Calculated properties

Q: What does ωB97M-V//ωB97X-D3(BJ) give for the gas-phase dissociation AsMe2(tBu) → AsMe2 + tBu (remark: not checked against measurements)?
A: The energy required to break the bond at T = 0 K is 2.43 eV.

Q: What does r2SCAN+rVV10 give for the reaction In-O + H2 → In-H + H-O of one molecule with one In-O bond in InGaZnO4 with an amorphous structure (at one 2.18 Å bond picked as typical, with the attacked In bonded to 5 O, and the leaving O to 1 Ga, 1 Zn and 1 In at angles of 114° and 126° to the bond, with the molecule beside it, before it reacts) (remark: a learned potential made the glass)?
A: The QTAIM charge of the attacked In center is 1.91 e, the Bader charge q(O) of the leaving atom is -1.28 e, the net Bader charge on the reacting molecule's attacking H is -0.07 e and the partial charge (Bader) on the transferred H is 0.05 e.

Task: estimate the harmonic transition-state theory on rev-vdW-DF2 result for the cleavage of AlH(CH3)2* into Al(CH3)2* and H* on the (110) face of Al/Ni-terminated NiAl predosed with 2.4 acac per square nanometre (1.64 nm² cell, acac: acetylacetonate) (remark: this method missed its lab check on clean surfaces' barriers; the layer rearranges into a lower form than its reference).
Answer: log10 kb (s⁻¹ per site, unit coverages) at 300 °C 8.0

Task: estimate the HSE06 (partly with r2SCAN force constants) + T-matrix and Boltzmann transport result for platinum substituting for indium in bixbyite indium oxide (S6-symmetric In site, charge +2, 1 unpaired electron, no free-carrier scattering) (remark: the same calculation in r2SCAN missed its lab check on dopants that give free carriers; the defect's scattering is probably a little low; leaves out scattering by the defect's spin or reorientation).
Answer: 300 K lattice thermal conductivity at a defect density of 1E17 cm-3 12.8 W/mK, phononic thermal conductivity at 300 K with 1 × 10¹⁸ defects per cubic centimeter 12.7 W/mK, kL (300 K, defect conc. 1e19 cm⁻³) 12.6 W/mK, κL at 300 K with 1 × 10²⁰ defects/cm³ 11.5 W/mK and lattice thermal conductivity at 300 K for a defect concentration of 1 × 10²¹ cm⁻³ 7.71 W/mK

Task: estimate the ωB97X-D3(BJ) result for the reactant complex (RC) of the oxidative addition RhCl3(g) + HF(g) → RhHCl3F(g) (singlet) (remark: a ground state's spin is unsure).
Answer: entropy with respect to the infinitely separated reactants (298 K, 1 bar) -121.0 J/(mol K)

Q: What does r2SCAN + T-matrix and Boltzmann transport give for interstitial P in β-Ga2O3 in C2/m (charge +5, no free-carrier scattering, 1e20 defects/cm³) (remark: this method missed its lab check on dopants that give free carriers; the defect's scattering is probably a little low; rough, as a distortion around the defect is nearly unstable)?
A: The mode-averaged phonon-defect scattering rate at ν = 1.5 THz is 99 ns⁻¹, the mode-averaged phonon-defect scattering rate at ν = 2 THz is 180 ns⁻¹, the mode-averaged phonon-defect scattering rate at ν = 3 THz is 360 ns⁻¹, the mode-averaged phonon-defect scattering rate at ν = 4 THz is 260 ns⁻¹ and the mode-averaged phonon-defect scattering rate at ν = 6 THz is 250 ns⁻¹.

Q: What does HSE06 ΔSCF on r2SCAN geometries give for the complex formed by an oxygen vacancy and fluorine substituting for oxygen in cubic scandium oxide in Ia-3 (charge -3, atom: F with 4 Sc at 2.15 to 2.53 Å and 5 O at 2.69 to 2.78 Å, part of the defect) (remark: such values missed their lab check, which had only other elements)?
A: The F 1s BE shift referenced to the fluorine-on-oxygen defect with charge +1 is -1.58 eV.

Q: What does r2SCAN give for Ge interstitial at the 30° Shockley partial dislocation in silicon (Si) in Fd-3m (Burgers vector 1/6⟨112⟩, line along ⟨110⟩, glide plane (111), core structure: glide set, with its core atoms paired along the line, one defect per 15.4 Å of line) (remark: this method missed its lab check)?
A: The Eb to the dislocation (Eb > 0 attractive), EF − E_VBM = 0.14 eV is 1.41 eV and the Eb to the dislocation (Eb > 0 attractive), EF − E_VBM = 0.73 eV is 1.81 eV.